Simulation summary

a-InGaZnO4, O atom (neighbours Ga at 1.85 Å (which has 4 O), Ga at 1.86 Å (4 O), Zn at 2.00 Å (4 O); 2.83 Å from the defect) at an O vacancy (charge +2; the missing O was bonded to 1 In and 2 Ga; nearest metals In at 2.1 Å, Ga at 2.6 Å, Ga at 2.7 Å, Ga at 2.8 Å and Zn at 3.0 Å) by LAK ΔSCF on r2SCAN geometries (remark: not checked against measurements; a learned potential made the glass; includes a lasting rearrangement of the glass; without the cell's charged background, about 0.2 eV higher per unit of positive charge) -> core-level O 1s binding-energy shift (relative to its element's mean in the defect-free film) 0.45 eV
alpha-quartz SiO2, Sb dopant on a Si site (SbSi), charge -1, atom: O with 1 Si at 1.59 Å and 1 Sb at 1.98 Å, 2.0 Å from the defect by HSE06 ΔSCF on r2SCAN geometries (remark: such values missed their lab check) -> core-level O 1s binding-energy shift (relative to the perfect crystal) -2.36 eV
amorphous In-Ga-Zn oxide (In:Ga:Zn = 3:1:2), O atom (of a hydroxyl; neighbours Zn at 1.94 Å (which has 4 O), In at 2.13 Å (6 O), In at 2.31 Å (5 O); H at 1.046 Å; 1.05 Å from the defect) at interstitial H (charge +1; as a hydroxyl; nearest metals Zn at 2.3 Å, Zn at 2.4 Å, In at 2.6 Å, In at 2.6 Å and In at 2.8 Å) by r2SCAN ΔSCF (remark: a learned potential made the glass; without the cell's charged background, about 0.2 eV higher per unit of positive charge) -> core-level O 1s binding-energy shift (relative to its element's mean in the defect-free film) 1.22 eV